Formula; Case; Functional; Forming Ge–N bond length [angstrom]; BO_Mayer(Ge–N) of the forming bond
the transition state of the gas-phase ligand exchange SiH(N(CH3)2)3 + GeH4 → SiH2(N(CH3)2)2 + GeH3N(CH3)2; singlet path; ωB97X-D3(BJ); 2.09; 0.49